hexagonal GaN (temperature: 300) was studied in Boltzmann equation in r²SCAN, where its r²SCAN-calculated mean κ_ph at 300 K equals 230.5 W/m·K, its lowest directional κ_L at 300 K (r2SCAN, phonon BTE) equals 229.54 W/m·K, its anisotropy factor κ_lat(max)/κ_lat(min) at T = 300 K from the BTE with the r2SCAN meta-GGA equals 1.01, its r2SCAN BTE mode-averaged phonon linewidth normalized by frequency at 300 K equals 0.17 % and its off-diagonal share of the lattice thermal conductivity at 300 K from r2SCAN Boltzmann transport equals 0.02 %. In the lab, it shows a thermal conductivity of 210 W/(m K) (hexagonal).

Within Boltzmann equation in r²SCAN, Mg3N2 [P63/mmc] (temperature: 300) is found to have a r²SCAN-calculated mean κ_ph at 300 K of 11.7 W/m·K, a lowest directional κ_L at 300 K (r2SCAN, phonon BTE) of 10.09 W/m·K, an anisotropy factor κ_lat(max)/κ_lat(min) at T = 300 K from the BTE with the r2SCAN meta-GGA of 1.49, a r2SCAN BTE mode-averaged phonon linewidth normalized by frequency at 300 K of 2.45 % and an off-diagonal share of the lattice thermal conductivity at 300 K from r2SCAN Boltzmann transport of 4.09 %.

Within Boltzmann equation in r²SCAN, NaBO₂ [R3̄c, No. 167] (temperature: 300) is found to have a r²SCAN-calculated mean κ_ph at 300 K of 1.25 W/m·K, a lowest directional κ_L at 300 K (r2SCAN, phonon BTE) of 1.15 W/m·K, an anisotropy factor κ_lat(max)/κ_lat(min) at T = 300 K from the BTE with the r2SCAN meta-GGA of 1.13, a r2SCAN BTE mode-averaged phonon linewidth normalized by frequency at 300 K of 5.90 % and an off-diagonal share of the lattice thermal conductivity at 300 K from r2SCAN Boltzmann transport of 36.00 %.

the beryllium palladium telluride Be₅PdTe₆ [P4₂/mmc, No. 131] (temperature: 300) was studied in Boltzmann equation in r²SCAN, where its r²SCAN-calculated mean κ_ph at 300 K equals 24.3 W/m·K, its lowest directional κ_L at 300 K (r2SCAN, phonon BTE) equals 9.03 W/m·K, its anisotropy factor κ_lat(max)/κ_lat(min) at T = 300 K from the BTE with the r2SCAN meta-GGA equals 3.55, its r2SCAN BTE mode-averaged phonon linewidth normalized by frequency at 300 K equals 0.32 % and its off-diagonal share of the lattice thermal conductivity at 300 K from r2SCAN Boltzmann transport equals 0.79 %.